First-principles data

We ran ωB97X-D3(BJ) on the insertion channel of the gas-phase SiCl₂ + VCl₄ reaction leading to V(SiCl₃)Cl₃ and found that its reaction entropy at 298 K and 1 bar is -164.3 J/(mol K) and its zero-point contribution to the reaction enthalpy is 5.1 kJ/mol.